DFT results

Compound & Symmetry & Functional & Conduction-band effective mass [m_0] \\
\hline
ordered Ga$_{0.5}$Al$_{0.5}$As & Cm, No. 8 & PW91 & 0.07 \\